DFT results

When MoB (I41/amd) is calculated with RPBE (remark: not checked against measurements), the ballistic conductance per unit area across the (001) plane is 0.581 ×10¹⁵ S/m², the ballistic conductance per unit area across the (100) plane is 0.770 ×10¹⁵ S/m², the ballistic conductance per unit area across the (110) plane is 0.749 ×10¹⁵ S/m², the ballistic conductance per unit area across the (101) plane is 0.767 ×10¹⁵ S/m², the ballistic conductance per unit area across the (111) plane is 0.747 ×10¹⁵ S/m² and the orientation-averaged ballistic conductance per unit area is 0.712 ×10¹⁵ S/m².
When orthorhombic LiIr3 (Imm2) is calculated with HSE06 hybrid DFT (remark: not checked against measurements), the ballistic conductance per unit area across the (001) plane is 0.808 ×10¹⁵ S/m², the ballistic conductance per unit area across the (100) plane is 1.16 ×10¹⁵ S/m², the ballistic conductance per unit area across the (010) plane is 0.674 ×10¹⁵ S/m², the ballistic conductance per unit area across the (110) plane is 1.14 ×10¹⁵ S/m², the ballistic conductance per unit area across the (101) plane is 1.08 ×10¹⁵ S/m² and the ballistic conductance per unit area across the (011) plane is 0.813 ×10¹⁵ S/m².
We ran LAK on orthorhombic Lu2Ni2In (Cmmm) (with the a axis shorter than b) (remark: not checked against measurements) and found that its ballistic conductance per unit area across the (111) plane is 0.686 ×10¹⁵ S/m² and its orientation-averaged ballistic conductance per unit area is 0.571 ×10¹⁵ S/m².